DFT results

| formula | system | method | remark | wave number (harmonic) [cm⁻¹] |
|---|---|---|---|---|
| a-SiO2 surface at a coverage of 4.1 OH/nm² | band of the antisymmetric N-C stretch of CH3 bonded to N (mixed with the rock of CH3 bonded to N; one mode per cell) at the reacting site before the step O-H* + (O)2Hf(C5H5)(NMe2)* → (O)3Hf(C5H5)* + HNMe2 (earlier: HfCp(NMe2)3 binds at O-H and loses NMe2 as HNMe2, then the grafted group loses NMe2 as HNMe2 to another O-H), 1.5 nm² supercell | PBEsol | such values missed their lab check in r2SCAN+rVV10; one small patch, and a learned potential made the glass | 1163 |